First-principles data

| Crystal | Symmetry | Case | Theory | Atomic volume [Å^3/atom] |
|---|---|---|---|---|
| La2MoN2O2 | No. 187 | under 20 GPa pressure | PBEsol | 13 |